First-principles data

crystal  system  functional  remark  result
Si(001) 2×1 surface with the first layer replaced by Ge, without co-adsorbates  reaction GaCH3* → Ga* + CH3* (decomposition of an adsorbed fragment; the group's CH3 moves to a surface Ge atom that is two bonds from its site) bridging the two atoms of one dimer (Ge and Ge), 2.36 nm² surface cell  HSE06-D3(BJ)//r²SCAN+rVV10  not checked against measurements; the initial surface has a lower form; the surface rearranged as it relaxed  reaction energy -0.94 eV
*CH2CHCH2 → *CH2CCH2 + *H over Ru(0001)  -  r²SCAN+rVV10//rev-vdW-DF2  not checked against measurements  reaction energy (each species adsorbed separately) -0.10 eV
Mo(NH)F3* → MoNF3* + H* on the Mo/N-terminated β-Mo2N(001) surface  -  r²SCAN+rVV10//rev-vdW-DF2  this method puts whole depositions too far uphill  reaction energy (each species adsorbed separately) 0.00 eV
Mo(110) bearing 0.9 terrace O per nm²  etch step *MoO2 + *O → MoO3(g) (the Mo is an adatom, and takes O from the terrace), 1.12 nm² surface cell  RPBE//r²SCAN+rVV10  not checked against measurements; its electronic state is in doubt  reaction energy (to the separated products) 5.08 eV; reaction energy (to the adsorbed products, before desorption) 0.86 eV; desorption energy of the gaseous product 4.22 eV
elementary step AlI3* → AlI2* + I* at the Al/Ir-terminated (110) surface of IrAl  -  optB88-vdW//rev-vdW-DF2  this method puts whole depositions too far uphill  reaction energy (each species adsorbed separately) 0.04 eV
SiF3I(ads) → SiF2I(ads) + F(ads) on Si-terminated PtSi(011) (axes b < a < c)  -  rev-vdW-DF2  not checked against measurements  reaction energy (each species adsorbed separately) -1.20 eV
elementary step SiF2I2* → SiFI2* + F* at the Co/Si-terminated (100) surface of CoSi  -  RPBE//rev-vdW-DF2  not checked against measurements  reaction energy (each species adsorbed separately) -0.93 eV
a-SiO2 slab with 4.1 surface OH per nm²  reaction OH* + BuNH2 → C4H10N* + H2O (BuNH2 = butylamine), 1.45 nm² supercell  rev-vdW-DF2//r²SCAN+rVV10  not checked against measurements; one patch of a glass that a learned potential made; the gaseous product is hardly bound there; the slab has a lower form  reaction energy (from the separated reactants to the adsorbed products) 0.22 eV
elementary step SiClF2* + * → SiF2* + Cl* on TaSi2(10-12) with Si termination  -  r²SCAN+rVV10//rev-vdW-DF2  not checked against measurements  reaction energy (each species adsorbed separately) -0.16 eV
bare silicon (001) wafer surface, 2×1 reconstructed  reaction Sn (second layer) + Si (top layer) → Sn (top layer) + Si (second layer) (direct exchange between the top two layers; the two bonded atoms swap places directly, with no adatom or vacancy to help), 2.36 nm² surface cell  HSE06-D3(BJ)//r²SCAN+rVV10  not checked against measurements; a bare dimer is flat rather than buckled in some state; its electronic state is in doubt  reaction energy -0.40 eV; reaction energy (to the product, at the best site found) -0.67 eV
Si(111) covered by 1 ML H (one per top Si atom)  etch step H(g) → H (on the site's own Si), with the surface's Si-Si (the named bond) parted, which frees SiH2(OH)2 (the first reaction of H• near the Si-Si back bond of (*Si)SiH(OH)2), 1.15 nm² surface cell  r²SCAN+rVV10  not checked against measurements; its electronic state is in doubt  reaction energy (from the separated reactants to the product) -1.29 eV
dissociation of adsorbed CHNH into adsorbed CNH and H on Si/Ti-terminated C54 TiSi2(131) (a < b < c setting)  -  r²SCAN+rVV10//rev-vdW-DF2  not checked against measurements  reaction energy (each species adsorbed separately) 0.58 eV